1. CH3COOH on the clean Au(111) surface, coverage 0.86 per nm², intact: r²SCAN+rVV10 (remark: the real surface's reconstruction is left out) shortest O-Au bond length between adsorbate and surface 2.52 Å, largest change in C-O bond length on adsorption -0.026 Å, largest change in O-H bond length on adsorption 0.015 Å, maximum change in C–C bond length upon adsorption -0.001 Å